pre-perovskite lead titanium oxide [No. 87]
functional: DFT-r2SCAN
theoretical density: 6.84 g/cc
E_compound − E_competing phases: 5 meV atom⁻¹
atomization energy per atom: 5.74 eV/atom
observed: PbTiO3 (P4mm): density 7.9 g/cm³ (single crystal)

V3TeCl4 [Cm]
functional: DFT-r2SCAN
theoretical density: 3.76 g/cc
atomization energy per atom: 3.98 eV/atom

lanthanum oxysulphate [No. 121]
functional: DFT-PBE
theoretical density: 4.95 g/cc
atomization energy per atom: 6.00 eV/atom
observed: La2O2(SO4) (C2/c): density 5.56 g/cm³ (directly measured, not X-ray density)

rubidium copper trifluoride [No. 15]
functional: DFT-r2SCAN
theoretical density: 4.16 g/cc
E_compound − E_competing phases: 64 meV atom⁻¹
atomization energy per atom: 3.77 eV/atom

ZrTiAl4 [P63mc]
functional: DFT-r2SCAN
theoretical density: 4.09 g/cc
E_compound − E_competing phases: 45 meV atom⁻¹
atomization energy per atom: 4.62 eV/atom
total DOS at the Fermi energy: 0.29 per eV per atom

elpasolite Cs2KScCl6
functional: r2SCAN+rVV10
theoretical density: 2.96 g/cc
E_compound − E_competing phases: -5 meV atom⁻¹
atomization energy per atom: 3.94 eV/atom

manganese tungsten oxide [No. 216]
functional: DFT-PBE
theoretical density: 3.03 g/cc
E_compound − E_competing phases: -33 meV atom⁻¹
atomization energy per atom: 6.10 eV/atom
observed: MnWO4 (P2/c): density 7.2 g/cm³

Y2Ni17 [No. 166]
functional: DFT-PBE
theoretical density: 8.14 g/cc
E_compound − E_competing phases: 12 meV atom⁻¹
atomization energy per atom: 4.89 eV/atom
total DOS at the Fermi energy: 1.38 per eV per atom
observed: Y2Ni17 (P63/mmc): density 8.126 g/cm³ (from lattice constants)

Ruddlesden–Popper SRO327 [No. 68]
functional: DFT-r2SCAN
theoretical density: 6.09 g/cc
E_compound − E_competing phases: -1 meV atom⁻¹
atomization energy per atom: 5.39 eV/atom
total DOS at the Fermi energy: 0.24 per eV per atom

Ti2Ta3WOs4 [Cmmm]
functional: DFT-PBE
theoretical density: 16.62 g/cc
E_compound − E_competing phases: 3 meV atom⁻¹
atomization energy per atom: 8.15 eV/atom
total DOS at the Fermi energy: 0.29 per eV per atom

KBa2CuO4 [No. 139]
functional: DFT-r2SCAN
theoretical density: 5.43 g/cc
E_compound − E_competing phases: -27 meV atom⁻¹
atomization energy per atom: 4.52 eV/atom

SrNi3Zn5 [No. 63], no spin
functional: r2SCAN+rVV10
theoretical density: 6.80 g/cc
atomization energy per atom: 2.92 eV/atom
total DOS at the Fermi energy: 0.49 per eV per atom

TiFeCo2 [P4/mmm]
functional: DFT-r2SCAN
theoretical density: 7.42 g/cc
E_compound − E_competing phases: 15 meV atom⁻¹
atomization energy per atom: 5.00 eV/atom
total DOS at the Fermi energy: 0.35 per eV per atom

SmFe2SiC [No. 63], no spin
functional: DFT-PBE
theoretical density: 7.39 g/cc
total DOS at the Fermi energy: 0.84 per eV per atom

Tl4TeO5 [No. 2]
functional: r2SCAN+rVV10
theoretical density: 9.42 g/cc
E_compound − E_competing phases: -6 meV atom⁻¹
atomization energy per atom: 3.60 eV/atom

AcOI2 [C2/m]
functional: r2SCAN+rVV10
theoretical density: 6.48 g/cc
E_compound − E_competing phases: 31 meV atom⁻¹
atomization energy per atom: 4.70 eV/atom